We ran DFT (r2SCAN) on the (001) surface of Nb4GeSe8 (space group F-43m) (10.4 Å film) and found that its E_vac − E_VBM is 4.80 eV.
We ran PBEsol+D3 on the (110) surface of As2BRb3 (space group C2/c, monoclinic) (6.5 Å film) and found that its E_vac − E_VBM is 2.28 eV.
When the (100) surface of ordered Mg0.5Zn0.5O (space group Pna21, orthorhombic) (11.3 Å film) is calculated with PBEsol+D3, the E_vac − E_VBM is 5.47 eV.
We ran HISS+SOC on a (001) film of Sr2NF (about 13 Å thick, with Br for the outermost F) and found that its E_vac − E_VBM is 4.57 eV.
We ran hybrid DFT (HSE06) on a thin (001)-oriented layer of CeClTe (about 8 Å thick, with S for the outermost Te) and found that its E_vac − E_VBM is 6.24 eV.
When the (100) surface of OSb2Sr4 (space group I4mm, tetragonal) (9.9 Å film) is calculated with DFT (r2SCAN), the E_vac − E_VBM is 2.78 eV.
We ran DFT (r2SCAN) on the (11-20) surface of HgTe3Zn2 (space group P3m1, trigonal) (8.8 Å film) and found that its E_vac − E_VBM is 5.36 eV.
We ran hybrid DFT (HSE06) on the (11-20) surface of ordered Hf1.5Ti0.5BiP (space group P3m1, trigonal) (5.6 Å film) and found that its E_vac − E_VBM is 4.34 eV.
When the (10-11) surface of A-type O3Y2 (16.6 Å film) is calculated with HISS, the E_vac − E_VBM is 2.87 eV.
We ran rev-vdW-DF2 on the point defect Ti_Hf in a sheet of HfS2 (6.25% Ti) and found that its E_vac − E_VBM is 6.67 eV.
We ran hybrid DFT (HSE06) on the (10-10) surface of CaCuBi (space group P-62m) (6.2 Å film) and found that its E_vac − E_VBM is 3.11 eV.
When the (100) surface of ClHORb2 (space group P21/m, monoclinic) (12.5 Å film) is calculated with DFT-PBEsol, the E_vac − E_VBM is 4.17 eV.